According to r²SCAN, cubic Ag2 Al1 Sc1 (No. 225) (remark: not checked against measurements) has a square of the Drude plasma energy, (ħω_p)² of 23.6 eV².
At the DD-RSH-CAM + a hydrogenic model with r2SCAN's band mass level, a carbon-on-tellurium substitution in alpha-GeTe (No. 160) (remark: spin-orbit coupling matters here, and is left out; this method missed its lab check) shows a (0/−) level relative to the valence band maximum of 0.00 eV, a (0/−) level's depth below the conduction band minimum of 0.55 eV, a (−/2−) level relative to the valence band maximum of 0.00 eV and a (−/2−) level's depth below the conduction band minimum of 0.55 eV.
According to r2SCAN+rVV10, the reaction O-H* + Hf(MeCp)2Me(OMe) → O-Hf(MeCp)2(OMe)* + CH4 (Hf(MeCp)2Me(OMe) = methoxo(methyl)bis(methylcyclopentadienyl)hafnium) at a full inhibitor layer of (dimethylamino)trimethylsilane (bound by SiMe3(NMe2) + H* → SiC3H9* + C2H7N; 2.8 per nm²), less one molecule per cell, on a-SiO$_{2}$ (4.1 OH/nm²) (1.45 nm² of surface per supercell) (remark: not checked against measurements; one patch of a glass that a learned potential made; the slab has a lower form) has an E$_{TS}$ relative to the separated reactants of 0.32 eV, a ΔE‡ (from the adsorbed state) of 1.31 eV, a shift of the transition-state energy by the inhibitor, inhibited less uninhibited surface, each at its best site of 1.05 eV, a reaction energy from the separated reactants to the adsorbed products of -1.89 eV and a reaction energy between isolated reactants and isolated products of -1.76 eV.
At the ωB97M-V/SMD//B3LYP-D4 level, the Si-Si bond-breaking attack of OH⁻(aq) on the SiH(SiH$_{3}$)(OH)-SiH$_{3}$ cluster model of silicon (3 additional explicit H₂O, etchant at 1 mol L⁻¹, associative reaction path) (remark: this method missed its lab check) shows a relative Gibbs energy of the post-reaction complex (25 °C, separated reactants as zero) of -104.1 kJ/mol.
According to ωB97M-V/SMD//B3LYP-D4 with 12 explicit outer waters, the aqueous equilibrium [Ag(H2O)4]⁺ + S2O3²⁻ ⇌ [Ag(S2O3)(H2O)]⁻ + 3 H2O (ligand, in any protonation state: thiosulfate) (remark: this method missed its lab check; the method's mean absolute error on like measurements is 1.8 log units) has a log10 of the stability constant at 25 °C of 5.6 and a standard Gibbs free energy change for the reaction at 25 °C of -32.1 kJ/mol.
At the r2SCAN-D4//rev-vdW-DF2 level, the sublimation 1/2 Al2(OSiMe3)2Cl4(s) → AlC3Cl2H9OSi(g) (molecular crystal, space group P21/c, Z = 2 in the primitive cell) (remark: the same calculation in rev-vdW-DF2 missed its lab check on differences between like compounds) shows an electronic energy change on sublimation (no vibrational terms) of 198.7 kJ/mol and a heat of sublimation at 298 K of 192.5 kJ/mol.
According to rev-vdW-DF2, a 5-layer stack of WS2 in AbA BcB CaC BcB CaC stacking (stacking sequence read from the bottom up, capital letters denote anions) (remark: not checked against measurements) has an interlayer gap d between layers 1 and 2 from the bottom, measured between facing atomic planes of 3.051 Å, an interlayer gap d between layers 2 and 3 from the bottom, measured between facing atomic planes of 3.050 Å, an interlayer gap d between layers 3 and 4 from the bottom, measured between facing atomic planes of 3.050 Å and an interlayer gap d between layers 4 and 5 from the bottom, measured between facing atomic planes of 3.051 Å.
According to optB88-vdW//rev-vdW-DF2, the surface reaction MoCl$_{5}$(ads) + H(ads) → MoCl$_{4}$(ads) + HCl(ads) on Si-terminated hexagonal MoSi$_{2}$(10$\bar{1}$1) (remark: this method puts whole depositions too far uphill; the surface itself rearranges) has a Δ$_{r}$E for separately adsorbed species of 0.93 eV.
According to r²SCAN, C14 ScRu$_{2}$ (r²SCAN geometry) has a G/A (ballistic) across (0001) of 0.927 ×10¹⁵ S/m², a G/A (ballistic) across (10$\bar{1}$0) of 0.580 ×10¹⁵ S/m², a G/A (ballistic) across (11$\bar{2}$0) of 0.601 ×10¹⁵ S/m² and a G/A (ballistic) across (10$\bar{1}$1) of 0.709 ×10¹⁵ S/m².
At the optB86b-vdW on r2SCAN geometries level, dissolved Ge in CoSi2 (Fm-3m) (rich limits set by the pure elements or spontaneous vacancies, ignoring other compounds) (remark: not checked against measurements; a lower, disordered structure isn't counted; this route is in doubt) shows an equilibrium E$_{a}$ for interstitial diffusion from the ground-state site, Co-rich of 4.74 eV and an equilibrium E$_{a}$ for interstitial diffusion from the ground-state site, Si-rich of 4.07 eV.
According to harmonic transition-state theory on optB88-vdW//rev-vdW-DF2, the decomposition of surface-bound CH$_{3}$C(CH$_{2}$)OH to surface-bound CH$_{2}$C(CH$_{2}$)OH and hydrogen adatom on Ni(111) (remark: the same calculation in rev-vdW-DF2 missed its lab check on barriers) has a log₁₀ of the forward rate constant k$_{f}$ (s⁻¹) at 200 °C of 5.9, a log₁₀ of the forward rate constant k$_{f}$ (s⁻¹) at 300 °C of 7.1, a log₁₀ of the forward rate constant k$_{f}$ (s⁻¹) at 400 °C of 8.0, a log10(k$_{rev}$/s⁻¹) at 300 °C, per site at unit coverages of 5.6 and a common logarithm of the reaction probability per molecule striking the surface from the gas at 300 °C of -1.1.
According to scalar-relativistic CCSD(T), a free pair of neutral calcium and yttrium atoms (lowest state found, referenced to the free atoms) (remark: not checked against measurements) has a V(r = 0.4 Å) of 2681.1 eV, a V(r = 0.45 Å) of 1902.6 eV, a V(r = 0.5 Å) of 1395.9 eV, a V(r = 0.6 Å) of 816.4 eV, a V(r = 0.7 Å) of 509.4 eV and a V(r = 0.8 Å) of 325.9 eV.